compound	symmetry	functional	calculated band gap [eV]
ThH₂Se	Pmmn, no. 59	hybrid DFT (HSE06)	2.06
KLiMoCl6	Cc	hybrid DFT (HSE06)	1.57
Pb2BiFeO6	C2/m	hybrid DFT (HSE06)	1.90
In<sub>2</sub>PoS<sub>4</sub>	I4/m	hybrid DFT (HSE06)	2.21
RuAlF<sub>6</sub>	R-3	hybrid DFT (HSE06)	2.83
NaSrCrH6	F-43m	DFT (r2SCAN)	3.22
C<sub>26</sub>H<sub>28</sub>CoN<sub>6</sub>O<sub>8</sub>	P-1	hybrid DFT (HSE06)	3.31
Ru<sub>2</sub>MnTi	P4/mmm	DFT (r2SCAN)	0.00
Ag<sub>2</sub>LiAsBr<sub>6</sub>	R3	r²SCAN+rVV10	2.23
PtZn3	Pmmn	DFT (r2SCAN)	0.00
LiMn<sub>2</sub>O<sub>10</sub>S<sub>2</sub>	P1	hybrid DFT (HSE06)	1.65
Cr<sub>2</sub>TeSe<sub>2</sub>	Immm	hybrid DFT (HSE06)	0.00